Simulation summary

We ran DFT (r2SCAN) on an additional S atom in a-Ta2N (mean across simulation cells, at the energetically most favorable site) (remark: a most stable site has a host atom moved to another place, and a lower one may have been missed; a learned potential made the glass) and found that its distance from S to the nearest host atom is 2.49 angstrom and its number of host atoms coordinating S is 6.
We ran harmonic transition-state theory on optB88-vdW//rev-vdW-DF2 on the reaction MoH2Cp2* + H* → MoHCp2* + H2* on Mo(110) (remark: the same calculation in rev-vdW-DF2 missed its lab check on barriers; an adsorbate's ring lies on the surface, and has nearly left its metal; the barrier may be far too high, as the path may not begin at the reactant's lowest pose; probably too high; only an estimate, as no saddle converged) and found that its log10 of the forward rate constant in site⁻¹ s⁻¹ at 200 °C and unit coverages is -14.3, its log10 of the forward rate constant in site⁻¹ s⁻¹ at 300 °C and unit coverages is -8.9, its log10 of the forward rate constant in site⁻¹ s⁻¹ at 400 °C and unit coverages is -5.1 and its 300 °C reverse rate constant per site at unit coverages, log10(k/s⁻¹) is -2.8.
When HfCp(NMe2)3 on bare Rh(111) (molecular adsorption, coverage 1.01 nm⁻²) is calculated with r2SCAN+rVV10 (remark: this method missed its lab check; partly dissociated, with a bond stretched by over 18%), the E_slab+ads − E_slab − E_ads,free is -3.91 eV.
When Be on Si's site next to Ti on Si's site in 4H-SiC (P63mc) (in its lowest form at each charge) is calculated with DFT (r2SCAN) (remark: the spin is unsure; not checked against measurements), the ε(0/-) − E_v is 0.27 eV, the ∂(ε(0/-1) − E_VBM)/∂P is 4 meV/GPa and the rate of change with pressure of E_C − E_T for the (0/-1) level is -2 meV/GPa.
We ran LAK on r2SCAN geometries on an O atom (bonded to 1 In and 3 Zn; 3.81 Å from the defect) at an O vacancy holding one H (charge +1; as H on metal; the missing O was bonded to 2 In and 2 Zn; nearest metals Zn at 1.8 Å, In at 2.0 Å, In at 2.5 Å, Zn at 2.7 Å and In at 3.5 Å) in amorphous InGaZnO_x (In/Ga/Zn molar ratio 2/1/3) (remark: such values missed their lab check; a learned potential made the glass) and found that its ¹⁷O quadrupolar coupling constant C_Q is 2.77 MHz.
We ran hybrid DFT (HSE06) on wurtzite-phase ZnO in which sulfur occupies 8.33% of the anion positions (Zn48O44S4 cell at its equilibrium lattice parameters) (remark: the same calculation in r2SCAN+rVV10 missed its lab check) and found that its optical dielectric constant normal to the c-axis is 3.90 and its high-frequency dielectric constant parallel to the c axis is 4.02.
When the etch step (*Ge)3GeCl + HF(g) → (*Ge)2GeClF + *GeH (HF breaking the Ge-Ge back bond) on Ge(111) with one H on each top Ge atom (lateral cell area of 1.25 nm²) is calculated with RPBE//r2SCAN+rVV10 (remark: r2SCAN+rVV10 missed its lab check on barriers), the intrinsic barrier from the adsorbed state is 2.34 eV, the transition-state energy vs. reactants at infinite separation is 2.25 eV and the E_a,rev is 1.28 eV.
When Si on Al's site in α-Al2O3 (R-3c) (net spin 1 μB at charge 0 and 0 μB at charge -1, in a metastable form at charge 0) is calculated with HISS (remark: it has rearranged away from the named sites; one charge is never the lowest (negative U); such values missed their lab check), the E_rel (q = 0, from the q = -1 geometry) is 2.11 eV, the Huang–Rhys factor on the q = 0 potential energy surface, starting from the q = -1 structure is 33, the effective phonon energy ħΩ in charge state 0, along the 0/-1 configuration coordinate is 59 meV, the E_rel (q = -1, from the q = 0 geometry) is 2.25 eV, the Huang–Rhys factor on the q = -1 potential energy surface, starting from the q = 0 structure is 30 and the effective phonon energy ħΩ in charge state -1, along the 0/-1 configuration coordinate is 70 meV.
We ran r2SCAN on HSE06 geometries on the point defect Pt(Zr) in m-ZrO2 (charge +1, spin 1/2, about C1 symmetry, nucleus: O with 3 Zr at 2.05 to 2.19 Å, 2.79 Å from the atom with the most spin) and found that its ¹⁷O quadrupole coupling constant is 0.80 MHz and its atomic spin population (Voronoi partitioning) is 0.031 electrons.
We ran DFT (r2SCAN) on a freestanding (100) thin film (t = 0.8 nm) of CuAl2 (I4/mcm) (8-atomic-layer slab with two Al-terminated surfaces, each cleaved 1.09 Å above the underlying Al layer, top side carrying an ordered N adlayer of 3.5 × 10¹⁴ atoms/cm²) (remark: partly reconstructed from the ideal cut) and found that its density of states at the Fermi energy per conductor atom is 0.372 states/(eV atom).
We ran DD-r2SCAN on the point defect N(O) in ordered Hf0.5Zr0.5O2 (Pc) (O position, neighbour shell 2 Hf + 2 Zr averaging 2.19 Å, spin moment 1 μB at q = +6, 0 μB at q = +5) (remark: it has rearranged away from the named sites; one charge is never the lowest (negative U); an unsure charge correction; a lower structure may be missing) and found that its mass-weighted displacement ΔQ between charge states +6 and +5 is 3.60 amu^½ Å and its largest atom displacement on changing charge state, +6/+5 is 0.18 angstrom.
When an N vacancy with added Cl near the interface of SiO2 on the polar faces of GaN (1.3 Å into the GaN from interface 1, the Ga face, (0001), of GaN against SiO2) is calculated with TASK (remark: one site in one model; shallow levels aren't counted), the q(E_F = E_VBM), GaN is 2 e and the favored charge state under n-type-limit conditions, E_F = E_C of GaN is 0.00 e.
We ran PBEsol ΔSCF on r2SCAN+rVV10 geometries on a C atom (bonded to 3 H and Ga, and to Al of the surface; C-Ga 2.00 Å, C-surface Al 2.13 Å) of intact adsorbed GaMe3 on AlN(0001) with a 3:4 ratio of adsorbed F to top-layer Al (adsorbed at an areal density of 1.00/nm²) (remark: its lab check passed, but had no case like this; the slab has an unscreened polarization field; the slab's own field lowers the top's lines by roughly 0.55 eV against the substrate's; at best metastable, as a reacted form is lower; a bond of the surface opens) and found that its BE(C 1s) relative to E_vac of the surface prior to adsorption (single-line experimental calibration) is 290.30 eV.
When [Cr(H2PO4)2(H2O)4]⁺ in aqueous solution (octahedral, quartet, ligand bound by 2 phosphoryl O, protonated at phosphoryl O ×4; ligand, in any protonation state: phosphate) is calculated with ωB97M-V/SMD//B3LYP-D4 with no outer waters, the ε_HOMO is -10.926 eV, the lowest virtual orbital energy ε_L (possibly a diffuse state) is 0.047 eV, the Gibbs energy of solvation in a continuum solvent is -439.3 kJ/mol and the electric dipole moment with respect to the center of mass is 20.98 D.
We ran ωB97X-D3(BJ) on the ligand swap between SiHCl3 and Si(CH3)3(N(CH3)2) in the gas phase, forming SiHCl2N(CH3)2 + SiCl(CH3)3 and found that its new Si–N bond length in the first product is 1.69 angstrom, its Mayer bond order of the first product's new silicon–nitrogen bond is 1.24, its Hirshfeld atomic charge of silicon in product 1 is 0.37 e, its d(Si–Cl) of the new bond in the second product is 2.08 angstrom, its MBO of the newly formed Si–Cl bond in product 2 is 1.09 and its Hirshfeld charge of the silicon atom in the second product is 0.39 e.
We ran RPBE on rescaled r2SCAN geometries on O trapped at a vacancy of N in Nb2N (P-31m) (the lowest of the inequivalent N sites, O next to 6 Nb, including the vacancy's formation, O taken from H2O with release of H2, removed N referred to the pure element) (remark: not checked against measurements) and found that its solution energy without ZPE correction is 1.77 eV and its energy of dissolution (r2SCAN ZPVE included) is 1.56 eV.
When the reaction O-AlMe2* + H2O2 → O-AlMe(OOH)* + CH4 (co-reactant's ligand exchange; following O-H* + AlMe3 → O-AlMe2* + CH4; the grafted Al is bonded to one O and one OH of the surface) on OH-terminated α-cristobalite SiO2(101) with 4.9 OH nm⁻² as single silanols (periodic cell with a 1.63 nm² cross section) is calculated with RPBE//r2SCAN+rVV10 (remark: r2SCAN+rVV10 missed its lab check on barriers), the barrier height ΔE‡ referenced to the adsorbed reactant state is 0.77 eV, the relative energy of the TS (separated reactants = 0) is 0.44 eV and the back-reaction barrier from the surface-bound products is 1.38 eV.
We ran B3LYP-D4/C-PCM on the reaction of ClO⁻ with Si(OH)F-Si in aqueous solution (Si-Si bond oxidation, (100)-like edge of a Si10 cage cluster capped with H) (multistep oxidation in 1 M etchant with 3 extra explicit solvent waters) (remark: this method missed its lab check; rough, as its top isn't a saddle; only the oxidant's O transfer was searched, and its Cl transfer may be much faster) and found that its free-energy increase ΔG at 25 °C between the two states identified by ωB97M-V as setting the barrier is 37.8 kJ/mol.
We ran r2SCAN ΔSCF on r2SCAN+rVV10 geometries on a C atom (in a molecule with no bond to the surface; bonded to 2 H, N and C) of intact adsorbed (3-aminopropyl)triethoxysilane on β-Si3N4(0001) with 6.0 NH2 and 6.0 NH per nm² (coverage 0.67 per nm²) (remark: its lab check passed, but had no case like this) and found that its BE(C 1s) relative to E_vac of the surface prior to adsorption (single-line experimental calibration) is 289.97 eV.
We ran DFT (r2SCAN) on W(Hf)-V(O) in baddeleyite-type HfO2 (O site in a shell of 4 Hf, mean radius 2.20 Å, charge states +2 and +1 with net moments of 2 μB and 1 μB respectively, the +2 state being metastable) (remark: such barriers missed their lab check, and real ones can be far lower) and found that its classical electron capture barrier at charge +2 from the configuration coordinate diagram is 0.45 eV and its E_b (Marcus), electron capture, q = +2 is 0.42 eV.
We ran DFT-PBEsol on wurtzite Al0.75Sc0.25N with Hf on 2.08% of the cation sites and C on 2.08% of the anion sites (fully relaxed, one Al35Sc12HfCN47 SQS, uniform switching through the layered hexagonal (P6_3/mmc) structure) (remark: not checked against measurements) and found that its polarization reversal barrier is 77.9 meV per formula unit, its ΔE(reversed − initial), same dopant site occupancy is 1.5 meV per formula unit and its spontaneous polarization P_s (half the switched charge along c) is 112.3 μC/cm².
When a free-standing HfO2 slab (parent phase: monoclinic P21/c, orientation: (-111), cation layers: 6) (2 H2O per side, doping 2 La_Hf and 1 V_O per 44 Å² cell, dopants in the top cation layer) is calculated with r2SCAN+rVV10 (remark: not checked against measurements; includes a lasting rearrangement of the host; sensitive to the arrangement of H), the dopant-induced shift in the vacuum-level step ΔE_vac (dopant side minus far side) is -0.29 eV.
We ran LAK on r2SCAN geometries on an O atom (neighbours In at 2.08 Å (which has 4 O), In at 2.23 Å (5 O), In at 2.24 Å (6 O); 3.19 Å from the defect) at interstitial H (charge -1; as H on metal; nearest metals In at 1.8 Å, In at 2.0 Å, In at 2.1 Å, Ga at 3.2 Å and In at 3.5 Å) in amorphous In-Ga mixed oxide with a molar In-to-Ga ratio of 2:1 (remark: such values missed their lab check; a learned potential made the glass; usually not the lowest form at this charge) and found that its ¹⁷O quadrupolar coupling constant C_Q is 4.85 MHz and its electric field gradient asymmetry parameter is 0.32.
When an O atom (bonded to 1 In, 1 Ga and 1 Zn; to 2 In and 1 Ga without the defect; 2.50 Å from the defect) at interstitial H (charge -1; as a hydroxyl; nearest metals Zn at 2.3 Å, Zn at 2.4 Å, In at 2.4 Å, Zn at 2.5 Å and Ga at 3.3 Å) in amorphous InGaZnO_x (In/Ga/Zn molar ratio 2/1/2) is calculated with DFT (r2SCAN) (remark: such values missed their lab check; a learned potential made the glass; it may ionize in a larger cell; metals trap two of the electrons, and in HSE06 such forms are almost never as stable as charge +1), the ¹⁷O quadrupolar coupling constant C_Q is 4.53 MHz and the electric field gradient asymmetry parameter is 0.45.